First-principles data

Q: What does r²SCAN give for a Ga atom (bonded to 4 O; 3.76 Å from the defect) at interstitial H (charge +1; as a hydroxyl; nearest metals Zn at 2.4 Å, Zn at 2.4 Å, Ga at 2.7 Å, In at 2.9 Å and Zn at 3.4 Å) in low-density amorphous structure of InGaZnO4 at 4.75 grams per cubic centimetre (remark: not checked against measurements; a learned potential made the glass; without the cell's charged background, about 0.2 eV higher per unit of positive charge; with the core hole its sign may differ)?
A: The initial-state Ga 1s binding-energy shift (relative to its element's mean in the defect-free film) is 0.11 eV and the initial-state Ga 1s binding-energy shift (relative to the same atom without the defect) is 0.07 eV.